First-principles data

| Crystal | Symmetry | Functional | Volume [Å³ per atom] |
|---|---|---|---|
| RbLiCaTe₂ | #119 | PET-OMAD-S (machine-learned potential) | 35.5 |